Task: estimate the WC result for GaCoRbF<sub>6</sub> (space group P312).
Answer: largest spin moment on one atom 2.640 μB

Task: estimate the PBEsol+U result for V<sub>2</sub>MnBaK<sub>2</sub>O<sub>8</sub> (space group P-3m1) (+2% biaxial strain in the (11-20) plane, other dimensions held).
Answer: largest spin moment on one atom 4.607 μB